First-principles data

r2SCAN meta-GGA gives the (10-1) surface of NbPt3 in P21/m a surface energy of 2.07 J/m^2.
r2SCAN meta-GGA gives NbRh4In3 in I4/mmm a density ρ of 10.79 g cm⁻³, a formation energy ΔEcp relative to the most competing phases of -10 meV per atom, a crystal binding energy relative to isolated atoms of 4.96 eV/atom and a density of states at the Fermi level of 0.21 per eV per atom.